DFT results

extra H atom at an interstitial site near the amorphous ZrO2/amorphous Al2O3 interface, on the a-Al2O3 side, 1.7 Å from interface 1, bonds: 1 O at charge +1, 1 Al at charge -1 by hybrid DFT (HSE06) (remark: one site in one model; a metastable level; the H stays a proton, with its electrons on the stack's own atoms; this method missed its lab check; includes rebonding) → vertical defect level above the valence band edge of amorphous ZrO2, charge state -1 to 0 0.11 eV, Franck-Condon shift in the final state of the -1 → 0 charge transition 2.92 eV, ΔQ (0/-1) 14.4 amu^½ Å